Simulation summary

- c-Si, O_i-Au_Si pair, charge -1, Cs symmetry, local vibrational mode: the highest of 2, an asymmetric Si-O-Si stretch: r²SCAN harmonic vibrational frequency 1097 cm-1, harmonic wavenumber for a supercell of 64 lattice sites with single-k-point sampling 1101 cm-1, harmonic vibrational frequency with ¹⁸O substituted for ¹⁶O at the defect O atom 1047 cm-1